compound & space group & case & functional & remark & result \\
\hline
MoP & P6₃/mmc & - & PBEsol & - & average DOS within approximately ±0.2 eV of the Fermi level 0.430 states/eV per atom \\
Cu₃In₅Sn₃Sb & Amm2 & ε = +1.6% along [010], all other strain components zero & PBEsol & - & average DOS within approximately ±0.4 eV of the Fermi level 0.418 states/eV per atom; strain-induced change in total energy 1.201 meV/atom; applied uniaxial stress (σ > 0 for tension) 1.136 GPa \\
Pt3N & P6322 & - & PBEsol & - & formation energy 0.6 eV/atom \\
KFeSe₂ & C2/c & (001)-plane biaxial strain: +1.5% & PBE & not the ground state & cell volume per atom 28 Å3/atom \\